{"formula": "a free-standing (001) film of 6 cation layers cut from polar orthorhombic (Pca21) ZrO2", "case": "polar axis c, 1×2 cell, with 2 × (OH⁻ added on the positive face and H⁺ added on the negative face), doped with 2 Sc for Zr and 1 O vacancy per 53 Å² cell, dopants in the outermost cation layer at the polarization's positive face", "xc": "r²SCAN on r²SCAN+rVV10 geometries", "remark": "the same calculation in r2SCAN+rVV10 missed its lab check; includes a lasting rearrangement of the host; the doped film is only metastable with the dopants in the middle; includes a lasting rearrangement of the host with the dopants in the middle; includes a rearrangement of a face with the dopants in the middle", "segregation energy relative to the film centre, negative if favourable [eV per Sc]": -0.126}